InGaAl3P5 (Cm), neutral Ga-on-Al antisite (site 1 of 3), 30-atom cell by HSE06 => computed widest gap near the Fermi level 1.851 eV, computed gap between filled and empty levels 1.851 eV
La1 Rh2 Ti2 (I4/mmm), (100) face, 8.5 Å film by r2SCAN+D3(BJ)-ATM+SOC => work function 3.59 eV
perovskite Ti₃AlC, Zr-for-Ti substitution, 1 in 24 by BEEF-vdW => substitution energy 0.38 eV
Al1 Nb1 Pd5 (P4/mmm), Zn-for-Pd substitution (11-fold site), 1 in 20 by HSE06 => substitution energy 1.97 eV